Computed values

Task: estimate the GGA-PBE result for ScLuTa2O8 (Imm2).
Answer: volume 13 Å³ per atom

Q: What does r²SCAN give for a free-standing 2D crystal of CoBr<sub>2</sub> (in the unit cell of CoCl<sub>2</sub>)?
A: The ionization energy is 6.2 eV.

Q: What does optB88-vdW give for Ta2O5 (C2/m) (-0.5% biaxial strain in the (001) plane)?
A: The theoretical band gap is 2.1 eV.
As measured, unstrained Ta2O5 (phase not stated) has a band gap of 4.0 eV (approximate).

Q: What does PET-OMat-S (machine-learned potential) give for calcite-type ScBO3 (R-3c) (+2.4% shear strain between [0001] and [1-100])?
A: The energy relative to the unstrained cell is 1.215 meV/atom and the shear stress is 1.608 GPa.